Simulation summary

RbSeO4F (P-1)
functional: LDA
calculated band gap: 2.83 eV